Q: What does r²SCAN give for interstitial Pt in alpha-Al2O3 [R-3c] (net spin 1 μB at charge +1 and 0 μB at charge 0)?
A: The ΔQ (+1/0) is 11.34 amu^½ Å and the largest atom displacement on changing charge state, +1/0 is 0.71 Å.